First-principles data

When Li5ReN4 in Pmmn is calculated with DFT-HSE06 (remark: doubtful), the computed smallest direct gap is 1.427 eV.
When a (100)-oriented CoNi3Al3 surface in Imm2 (slab thickness = 6.6 Å) is calculated with r2SCAN+rVV10 (remark: doubtful: it includes the strain energy of another functional's geometry), the surface energy is 2.27 J/m².
We ran DFT-PBEsol on a (001)-oriented CeSbTe surface in P4/nmm (slab thickness = 9.0 Å) and found that its work function is 4.49 eV.
When a Cr substitutional on Mo in HfMoO4 in I4_1/amd (1 out of 4) is calculated with DFT-HSE06, the computed gap between filled and empty levels is 1.468 eV, the net spin moment of the cell is 8 μB and the largest spin moment on one atom is 2.268 μB.
When a neutral F vacancy in AgCu2BiF8 in I422 (24-atom cell, from the pure elements) is calculated with SevenNet-0 (machine-learned potential), the formation energy is 2.71 eV.
When Mg2Pd5Al in Pbam is calculated with r2SCAN+SOC, the density of states within about 0.4 eV of the Fermi level is 0.227 states/eV per atom.
When a W substitutional on Ta (site 2 of 3) in Ta6NbN7 in Pm (1 out of 12) is calculated with DFT-PBEsol, the density of states within about 0.4 eV of the Fermi level is 0.102 states/eV per atom.
When a (110)-oriented Co5Si surface in P4/mmm (slab thickness = 3.6 Å) is calculated with DFT-r2SCAN (remark: doubtful: it includes the strain energy of another functional's geometry), the surface energy is 2.16 J/m².
We ran r2SCAN+rVV10 on a (010)-oriented ZrNiGe surface in Pnma (slab thickness = 7.7 Å) and found that its computed band gap is 0.00 eV.
When an In substitutional on Sr in SZO (SrZrO3) in Pnma (1 out of 8) is calculated with DFT-HSE06, the computed widest gap near the Fermi level is 2.495 eV, the computed gap between filled and empty levels is 1.517 eV, the net spin moment of the cell is 1 μB and the largest spin moment on one atom is 0.235 μB.
We ran rev-vdW-DF2 on a (11-20)-oriented BaRh2Zn surface in R3m (slab thickness = 8.7 Å) and found that its density of states within about 0.2 eV of the Fermi level is 1.095 states/eV per atom.
We ran DFT-r2SCAN on the (110) surface of Y2CoZn in Fm-3m (12.0 Å film) and found that its mean distance to the nearest neighbour is 2.828 Å, its distance between the film's outermost nuclei is 9.849 Å and its shortest distance between two atoms is 2.635 Å.
When a Zr substitutional on vanadium in V2MoIr in Fm-3m (1 out of 16) is calculated with DFT-HSE06, the density of states within about 0.4 eV of the Fermi level is 0.749 states/eV per atom.
When CaYAgS3 in P2_1/m is calculated with HSEsol, the computed smallest direct gap is 1.960 eV.
When InGa3BNP4 in Cm is calculated with PET-MAD-S 1.6 (machine-learned potential), the shear modulus (Hill average) is 58.90 GPa, the Young's modulus (Hill average) is 147.0 GPa, the highest zone-centre vibration of the computed cell is 830.6 cm⁻¹, the energy of mixing from Ga4BNP4 and In4BNP4 in the Cm structure is 12.95 meV/atom, the Poisson's ratio (Hill average) is 0.248 and the longitudinal speed of sound in a polycrystal is 6.229 km/s.
When neutral antisite Hf on the Al sublattice in HfPd5Al in P4/mmm (supercell size: 56 atoms, reference: pure elements) is calculated with DFT-r2SCAN, the formation energy is 1.41 eV.
When a (010)-oriented Ag2CuAl2 surface in Imm2 (slab thickness = 5.6 Å) is calculated with SCAN+rVV10, the work function is 4.34 eV.
When a (110)-oriented Ti3Mo surface in Imma (slab thickness = 4.5 Å) is calculated with DFT-r2SCAN, the work function is 4.38 eV.
When CrIrAl2 in Fm-3m is calculated with DFT (LDA), the magnetic moment is 0.68 μB per atom.
We ran DFT-r2SCAN on a Re substitutional on Mn in MnAl12 in Im-3 (1 out of 4) and found that its substitution energy is -0.96 eV.
When NbVO4 in Cmcm is calculated with SevenNet-0 (machine-learned potential), the elastic Debye temperature is 359.7 K.
When PdIn2 in I4/mcm is calculated with DFT-PBEsol, the volume is 20.0 Å³ per atom.
We ran r2SCAN+SOC on a C substitutional on B in SrPt2B in P3_212 (1 out of 9) and found that its density of states within about 0.4 eV of the Fermi level is 0.339 states/eV per atom.
When WPd4 in I4/m is calculated with PBEsol+DMFT, the largest lasting moment of a d shell in the paramagnet is 0.028 μB, the largest instantaneous moment of a d shell is 0.770 μB and the mass enhancement of the quasiparticles is 1.028.